Ge2SnSiP4 [I-4] by MS0 (remark: doubtful: it includes the strain energy of another functional's geometry) → formation energy per atom 0.2 eV/atom
IrCuNi2Al4 [R-3m] by PET-OMat-S (machine-learned potential) (remark: without LO-TO splitting) → highest optical phonon frequency at Γ 333 cm-1